Calculated properties

| crystal | case | method | remark | initial-state chemical shift of the O 1s binding energy from its mean in the defect-free film [eV] | initial-state oxygen 1s core-electron binding energy minus that of the same atom without the defect [eV] |
|---|---|---|---|---|---|
| a-InGaZnO₄ (low density, 5.24 g/cc) | O atom (bonded to 1 In, 1 Ga and 1 Zn; 1.92 Å from the defect) at interstitial H (charge +1; as a hydroxyl; nearest metals Ga at 2.3 Å, Zn at 2.6 Å, Zn at 2.8 Å, Ga at 3.3 Å and In at 3.5 Å) | r2SCAN meta-GGA | not checked against measurements; a learned potential made the glass; without the cell's charged background, about 0.2 eV higher per unit of positive charge; with the core hole its sign may differ | -0.13 | 0.04 |